DFT results

When SrAl5 in F-43m is calculated with DFT-PBEsol (remark: doubtful), the density of states within about 0.2 eV of the Fermi energy is 0.585 states/eV per atom.
When trirutile MgBi$_2$O$_6$ is calculated with DFT-r2SCAN, the min. optical phonon freq. at Γ (imag. as negative) is 65.23 1/cm.
We ran HSE06+D3 on orthorhombic Au1 C2 N3 in Cmcm and found that its longest Au–neighbour distance in the first coordination sphere is 1.954 Å.
When tetragonal titanium nickel silicide (TiNi$_2$Si$_2$) in I4/mmm is calculated with MACE-MPA-0 (machine-learned potential), the shear modulus (VRH average) is 80.40 GPa, the Young's modulus E in the Hill approximation is 207.7 GPa, the elastic stiffness c11 is 230.8 GPa, the elastic stiffness c12 is 122.7 GPa, the elastic stiffness c13 is 126.4 GPa and the elastic stiffness c33 is 293.1 GPa.
We ran DFT (LDA) on rhombohedral magnesium indium selenide (MgIn$_2$Se$_4$) in R$\bar{3}$m and found that its cell volume per atom is 26.1 Å³ per atom.
When rhombohedral indium bismuth telluride (InBiTe$_2$) in R3m is calculated with PET-OMAD-S (machine-learned potential), the formation energy is -0.20 eV/atom.
When ScAlB4 in P6/mmm (2 + 2 superlattice) is calculated with DFT-r2SCAN, the cell volume per atom is 9.2 Å³ per atom.
When tetragonal Pd-Pt-Sn compound Pd$_2$PtSn in P4/mmm is calculated with vdW-DF3-opt2, the cell volume per atom is 16.2 Å³ per atom.